* m-hafnium oxide, yttrium atom occupying a hafnium lattice site paired with a zirconium atom occupying a hafnium lattice site (Y_Hf–Zr_Hf), charge 0, spin 1/2, about C1 symmetry, nucleus: O with 2 Hf at 2.14 to 2.16 Å and 1 Y at 2.37 Å, with the most spin: PBEsol on HSE06 geometries Fermi contact hyperfine coupling a_iso of ¹⁷O -16.9 MHz, ¹⁷O anisotropic HFCC A_aniso (A∥ = A_iso + 2A_aniso) -67.4 MHz, oxygen-17 quadrupole coupling constant (QCC) -7.53 MHz, ∫(ρ↑ − ρ↓) dV over the atom's Voronoi cell 0.462 electrons
* alpha-alumina (R-3c), hafnium atom occupying an aluminum lattice site paired with an aluminum monovacancy (Hf_Al–V_Al), charge +2, spin 2, about C1 symmetry, nucleus: O with 4 Al at 1.87 to 1.98 Å, 4.84 Å from the atom with the most spin: DD-PBE0 on HSE06 geometries (remark: the ground state is unsure) Fermi contact hyperfine coupling a_iso of ¹⁷O -7.97 MHz, ¹⁷O anisotropic HFCC A_aniso (A∥ = A_iso + 2A_aniso) -5.38 MHz, oxygen-17 quadrupole coupling constant (QCC) 3.01 MHz, ∫(ρ↑ − ρ↓) dV over the atom's Voronoi cell 0.120 electrons